DFT-HSE06 gives Va_Pb⁰ (site 2 of 4) in Pb₇STe₆ (P-1, triclinic) (vs. pure elements, 28 atoms/cell) (remark: doubtful: it includes the strain energy of another functional's geometry) a formation energy of 2.48 eV.
r2SCAN+SOC gives Va_Ti⁰ in ZrTi₂In₅ (I4/mmm, tetragonal) (vs. pure elements, 32 atoms/cell) (remark: doubtful: it includes the strain energy of another functional's geometry) a formation energy of 1.10 eV.